First-principles data

Q: What does r2SCAN+D4 give for a (100)-oriented surface of InBi₃Te₄ (I4/mmm, no. 139) (6.4 Å slab)?
A: The vacuum work function is 3.88 eV.

Task: estimate the PBEsol result for the (010) surface of Zr2Ru3PdSi3 (Amm2) (10.9 Å film).
Answer: vacuum work function 3.83 eV

Task: estimate the r2SCAN result for a thin film exposing the (010) face of V₄Ni₂P₃ (thickness ≈ 10 Å, indexed as {10-10} in the underlying hexagonal cell).
Answer: vacuum work function 4.11 eV

Task: estimate the optB88-vdW result for a (11-20)-oriented surface of HfTi₂MoN₄ (P-3m1, no. 164) (4.4 Å slab).
Answer: vacuum work function 3.78 eV

Q: What does LDA give for the (11-20) surface of AgCu3Ni2Sn2 (R-3m) (10.7 Å film)?
A: The vacuum work function is 4.85 eV.

Q: What does r2SCAN give for the (11-20) surface of RbCrSe2 (P-3m1) (3.8 Å film) (remark: doubtful)?
A: The vacuum work function is 3.26 eV.

Task: estimate the PBEsol result for the (110) surface of ZrPd2In (P4/mmm) (7.2 Å film).
Answer: vacuum work function 4.27 eV

Q: What does HSE06 give for a thin film exposing the (100) face of LaPtRhGe₂ (~8 Å thick, indexed on the ordered crystal's axes)?
A: The vacuum work function is 4.05 eV.

Q: What does HSE06 give for a (100)-oriented surface of Mg₂Ir₂Si (P4/mbm, no. 127) (6.1 Å slab)?
A: The vacuum work function is 3.92 eV.

Q: What does HSE06 give for a (010)-oriented surface of Co₆Ga₅Ge (Cmmm, no. 65) (6.0 Å slab) (remark: doubtful)?
A: The vacuum work function is 4.21 eV.

Q: What does HSE03 give for a thin film exposing the (001) face of MgV₅Ru₆ (roughly 13 Å in thickness, corresponding to a {110} face of the cubic parent)?
A: The vacuum work function is 4.96 eV.

Task: estimate the r2SCAN result for a (11-20)-oriented surface of HfTiN (P3m1, no. 156) (6.2 Å slab).
Answer: vacuum work function 3.17 eV

Task: estimate the HSE06 result for a (100)-oriented surface of MnAuZn₂ (I-4m2, no. 119) (6.0 Å slab).
Answer: vacuum work function 4.24 eV

Q: What does WC give for the (11-20) surface of La2PdAgGe2 (P-6m2) (4.4 Å film)?
A: The vacuum work function is 3.61 eV.

Q: What does LDA give for the (111) surface of Sc6Sn2N (Fm-3m) (15.4 Å film)?
A: The vacuum work function is 4.02 eV.

Q: What does r2SCAN give for the (100) surface of Ni2AuIn2 (P4/mbm) (13.7 Å film)?
A: The vacuum work function is 4.26 eV.

Task: estimate the HSE06 result for a (100)-oriented surface of Ba₂Ag₃Se₂S₂ (I4/mmm, no. 139) (4.8 Å slab) (remark: doubtful).
Answer: vacuum work function 4.03 eV

Task: estimate the PBEsol result for a (001)-oriented surface of ThPt₂ (I4/mmm, no. 139) (14.3 Å slab).
Answer: vacuum work function 3.65 eV

Q: What does r2SCAN+SOC give for a (110)-oriented surface of Pt₂Pd₂Sn (C2/m, no. 12) (10.2 Å slab)?
A: The vacuum work function is 4.85 eV.

Q: What does r2SCAN give for a (010)-oriented surface of TiRu₆Si₅ (Cmmm, no. 65) (6.2 Å slab)?
A: The vacuum work function is 4.86 eV.

Q: What does r2SCAN give for Co substituting for Ti in a sheet of TiZrTaSe6 (1 in 4)?
A: The vacuum work function is 5.17 eV.

Q: What does GAM give for a (311)-oriented surface of Cu₃Ge (Pm-3m, no. 221) (6.6 Å slab)?
A: The vacuum work function is 4.29 eV.
Experimentally, Cu3Ge (ε1, orthorhombic, Pmmn) has a work function of 4.47 eV (film, epitaxial on c-plane sapphire, average, calibrated against HOPG, KPFM).

Q: What does r2SCAN give for a (10-10)-oriented surface of Zr₃IrRh₂Zn₃ (P-62m, no. 189) (18.8 Å slab)?
A: The vacuum work function is 3.87 eV.

Q: What does optB88-vdW give for a (0001)-oriented surface of Pd₃Se₂ (R32, no. 155) (5.2 Å slab)?
A: The vacuum work function is 5.31 eV.

Q: What does SCAN+rVV10 give for a thin film exposing the (010) face of BaSi₂ (thickness ~8 Å, La replacing the outermost Ba atoms)?
A: The vacuum work function is 4.00 eV.

Task: estimate the PBEsol result for a (110)-oriented surface of Ti₂CoZn (P4/mmm, no. 123) (6.3 Å slab).
Answer: vacuum work function 4.26 eV

Task: estimate the PBEsol result for a (100)-oriented surface of SrPdCuGe₂ (I-4m2, no. 119) (6.5 Å slab).
Answer: vacuum work function 3.78 eV

Q: What does r2SCAN give for a (010)-oriented surface of Sc₇Co₂Se₂ (Imm2, no. 44) (20.7 Å slab)?
A: The vacuum work function is 3.80 eV.

Task: estimate the r2SCAN result for a (110)-oriented surface of Hf₂InB₂ (Cmmm, no. 65) (9.1 Å slab).
Answer: vacuum work function 3.66 eV

Q: What does r2SCAN give for the (11-20) surface of Pt2NiSi4 (R-3m) (9.4 Å film)?
A: The vacuum work function is 4.97 eV.

Q: What does HSE03 give for a (001)-oriented surface of HfZrSn (P4/nmm, no. 129) (7.9 Å slab)?
A: The vacuum work function is 3.69 eV.

Q: What does PBEsol give for a (100)-oriented surface of Mg₅La₂Sc (I4/mmm, no. 139) (10.0 Å slab) (remark: doubtful: the cells may differ in a second way, such as a distortion that only some of them made, so their differences needn't come from the stated change)?
A: The vacuum work function is 3.50 eV.